When a neutral Sn vacancy in Ag4SnBi (F-43m) (24-atom cell) is calculated with PBEsol, the near-Fermi-level density of states (DOS, window half-width ≈ 0.4 eV) is 0.347 states/eV per atom.
We ran r2SCAN on monoclinic Ta<sub>2</sub>BaNaO<sub>6</sub> (#12) and found that its near-Fermi-level density of states (DOS, window half-width ≈ 0.4 eV) is 0.172 states/eV per atom.
We ran HSE06 on orthorhombic RuWNbTi (#47) and found that its near-Fermi-level density of states (DOS, window half-width ≈ 0.4 eV) is 0.493 states/eV per atom.
We ran PBEsol on tin incorporated on the gallium sublattice (site 1 of 3) in monoclinic Al<sub>5</sub>Ga<sub>3</sub>N<sub>7</sub>As (#8) (1 in 6) and found that its near-Fermi-level density of states (DOS, window half-width ≈ 0.4 eV) is 0.065 states/eV per atom.
When AgAu3Sb4Te4 (Cm) is calculated with PBEsol, the near-Fermi-level density of states (DOS, window half-width ≈ 0.4 eV) is 0.357 states/eV per atom, the highest zone-center phonon frequency of the computed cell is 178.8 cm⁻¹ and the enthalpy of mixing ΔH<sub>mix</sub> from the C2/m end members AgSbTe and AuSbTe is 4.550 meV/atom.
When tungsten incorporated on the niobium sublattice (6-fold site) in rhombohedral V<sub>2</sub>Nb<sub>2</sub>C<sub>3</sub> (#160) (1 in 8) is calculated with HSE06, the near-Fermi-level density of states (DOS, window half-width ≈ 0.4 eV) is 0.338 states/eV per atom.
We ran r2SCAN on Li substituting for Ni in Ru2PtNiAl4 (P4/mmm) (1 in 4) and found that its near-Fermi-level density of states (DOS, window half-width ≈ 0.4 eV) is 0.268 states/eV per atom.
We ran r2SCAN+D3(BJ) on a neutral oxygen interstitial in trigonal MoHfAs (#157) (27-atom cell) and found that its near-Fermi-level density of states (DOS, window half-width ≈ 0.4 eV) is 0.366 states/eV per atom.
When phosphorus incorporated on the copper sublattice (site 2 of 2) in famatinite-type Cu<sub>3</sub>AsSe<sub>4</sub> (1 in 12) is calculated with AM05, the near-Fermi-level density of states (DOS, window half-width ≈ 0.4 eV) is 0.400 states/eV per atom.
We ran optB88-vdW on titanium incorporated on the silicon sublattice in hexagonal Co<sub>3</sub>Si (#194) (1 in 6) and found that its near-Fermi-level density of states (DOS, window half-width ≈ 0.4 eV) is 1.294 states/eV per atom.
When aluminum incorporated on the boron sublattice in orthorhombic Pd<sub>2</sub>B (#58) (1 in 8) is calculated with PBEsol, the near-Fermi-level density of states (DOS, window half-width ≈ 0.4 eV) is 0.273 states/eV per atom.
We ran HSE06 on cadmium incorporated on the gallium sublattice in tetragonal GaRh<sub>2</sub>CaGe (#107) (1 in 5) and found that its near-Fermi-level density of states (DOS, window half-width ≈ 0.4 eV) is 0.333 states/eV per atom.
We ran PBEsol on tetragonal Mn<sub>2</sub>ZnTe<sub>4</sub> (#141) and found that its near-Fermi-level density of states (DOS, window half-width ≈ 0.4 eV) is 0.666 states/eV per atom, its spin polarisation of the electronic states near the Fermi level is -2.19 % and its largest atomic spin magnetic moment is 3.672 Bohr magnetons.
We ran AM05 on neutral gallium on the palladium site in rhombohedral GaPd<sub>3</sub>Ca<sub>2</sub> (#166) (24-atom cell) and found that its near-Fermi-level density of states (DOS, window half-width ≈ 0.4 eV) is 0.427 states/eV per atom.
We ran r2SCAN on tetragonal CuMnZr<sub>2</sub> (#123) and found that its near-Fermi-level density of states (DOS, window half-width ≈ 0.4 eV) is 0.806 states/eV per atom.
We ran r2SCAN on a neutral Ga interstitial in MgGa12 (Im-3) (26-atom cell) and found that its near-Fermi-level density of states (DOS, window half-width ≈ 0.4 eV) is 0.347 states/eV per atom.
We ran HISS on cubic CoRuV<sub>6</sub> (#200) and found that its near-Fermi-level density of states (DOS, window half-width ≈ 0.4 eV) is 0.473 states/eV per atom.
When the neutral tin self-interstitial in hexagonal SnZr<sub>6</sub>Mg (#187) (24-atom cell) is calculated with HSE06, the near-Fermi-level density of states (DOS, window half-width ≈ 0.4 eV) is 0.744 states/eV per atom.
We ran r2SCAN+D3(BJ) on Ti2GaN (P63/mmc) and found that its near-Fermi-level density of states (DOS, window half-width ≈ 0.4 eV) is 0.406 states/eV per atom.
When nickel incorporated on the platinum sublattice (next to 4 Mo and 8 Pt) in orthorhombic Pt<sub>3</sub>Mo (#47) (4.17% Ni) is calculated with PBEsol, the near-Fermi-level density of states (DOS, window half-width ≈ 0.4 eV) is 0.798 states/eV per atom.
We ran rev-vdW-DF2 on cadmium incorporated on the copper sublattice in hexagonal SnCu<sub>3</sub> (#194) (1 in 18) and found that its near-Fermi-level density of states (DOS, window half-width ≈ 0.4 eV) is 0.251 states/eV per atom.
We ran r2SCAN+SOC on a neutral bismuth vacancy in tetragonal BiMg<sub>2</sub>O<sub>4</sub> (#141) (28-atom cell) and found that its near-Fermi-level density of states (DOS, window half-width ≈ 0.4 eV) is 0.306 states/eV per atom.
We ran r2SCAN+D4 on Al5BN3As3 (P3m1) and found that its near-Fermi-level density of states (DOS, window half-width ≈ 0.4 eV) is 0.074 states/eV per atom.
We ran r2SCAN+SOC on orthorhombic InNb<sub>12</sub>Sb<sub>3</sub> (#47) and found that its near-Fermi-level density of states (DOS, window half-width ≈ 0.4 eV) is 0.922 states/eV per atom.
When lanthanum incorporated on the scandium sublattice in rock-salt ScS (1 in 16) is calculated with LDA, the near-Fermi-level density of states (DOS, window half-width ≈ 0.4 eV) is 0.576 states/eV per atom.
We ran rMS-RPBEl on tetragonal Al<sub>4</sub>Fe<sub>5</sub>Si (#123) and found that its near-Fermi-level density of states (DOS, window half-width ≈ 0.4 eV) is 0.780 states/eV per atom, its spin polarisation of the electronic states near the Fermi level is -49.78 % and its largest atomic spin magnetic moment is 0.887 Bohr magnetons.
When a neutral Ta vacancy in Ta2WMoSe8 (P-6m2) (36-atom cell) is calculated with rev-vdW-DF2, the near-Fermi-level density of states (DOS, window half-width ≈ 0.4 eV) is 0.369 states/eV per atom.
When selenium incorporated on the tellurium sublattice in trigonal BiPd<sub>2</sub>Te<sub>3</sub> (#164) (1 in 18) is calculated with r2SCAN, the near-Fermi-level density of states (DOS, window half-width ≈ 0.4 eV) is 0.466 states/eV per atom.
We ran HSE12 on cubic ordered W<sub>0.875</sub>Mo<sub>0.125</sub> (#229) and found that its near-Fermi-level density of states (DOS, window half-width ≈ 0.4 eV) is 0.292 states/eV per atom.
When a neutral tantalum vacancy (next to 5 Se and 1 Te) in triclinic ordered TaMoSe<sub>2.5</sub>Te<sub>1.5</sub> (#1) (24-atom cell) is calculated with LDA, the near-Fermi-level density of states (DOS, window half-width ≈ 0.4 eV) is 0.324 states/eV per atom.
We ran HSE06 on a neutral tellurium vacancy (site 2 of 2) in trigonal Rh<sub>2</sub>Te (#157) (27-atom cell) and found that its near-Fermi-level density of states (DOS, window half-width ≈ 0.4 eV) is 0.545 states/eV per atom.
When a neutral boron interstitial in cubic Zn<sub>4</sub>NbTi (#216) (24-atom cell) is calculated with rVV10, the near-Fermi-level density of states (DOS, window half-width ≈ 0.4 eV) is 0.754 states/eV per atom.